Sr$_{2}$SeI$_{2}$ [P$\bar{3}$m1] / r²SCAN+rVV10 / hole mass (harmonic mean over directions): 0.696 m_e / median energy of the optical transitions: 7.015 eV
AlTlAgNaS$_{4}$ [I$\bar{4}$], lattice fixed to that of CuAgTlAlS$_{4}$ / WC / hole mass (harmonic mean over directions): 1.192 m_e
AlAgGeS$_{4}$ [I$\bar{4}$], -1% [001] uniaxial strain / DFT (PBEsol) / hole mass (harmonic mean over directions): 1.179 m_e / median energy of the optical transitions: 5.504 eV / energy relative to the unstrained cell: 0.176 meV/atom / uniaxial stress, positive in tension: -0.242 GPa
Pb$_{2}$TiSrO$_{6}$ [F$\bar{4}$3m] / HSE06 hybrid DFT (remark: doubtful) / hole mass (harmonic mean over directions): 1.315 m_e
ordered CdBe$_{2}$Se$_{1.5}$Te$_{1.5}$ [P3m1] / MS-B86bl / hole mass (harmonic mean over directions): 0.377 m_e
ZrSn$_{3}$S$_{4}$Se$_{4}$ [P2/m] / r²SCAN+D3(BJ) (remark: doubtful) / hole mass (harmonic mean over directions): 0.410 m_e
BaLa2O4 [Cmcm], +1.5% uniaxial strain along [100], other dimensions held / r2SCAN meta-GGA (remark: doubtful) / hole mass (harmonic mean over directions): 1.801 m_e
Bi$_{2}$S$_{3}$ [Pccn] / DFT (PBEsol) / hole mass (harmonic mean over directions): 0.435 m_e
GaNaCl$_{3}$Br [Cm] / r2SCAN meta-GGA (remark: doubtful) / hole mass (harmonic mean over directions): 2.094 m_e
C$_{10}$H$_{24}$Cu$_{2}$N$_{4}$O$_{8}$ [P$\bar{1}$], 2 GPa / DFT-LDA (remark: not the ground state; doubtful) / hole mass (harmonic mean over directions): 2.965 m_e
delafossite CuScO$_{2}$ [R$\bar{3}$m], (0001) in-plane biaxial strain of +3% / PBEsol+U (remark: doubtful) / hole mass (harmonic mean over directions): 1.936 m_e
AlAuS$_{2}$ [P4$_{2}$/m] / r²SCAN+D3(BJ) (remark: doubtful: it relaxed to a cell whose proportions differ from the given one's by over 8%) / hole mass (harmonic mean over directions): 0.772 m_e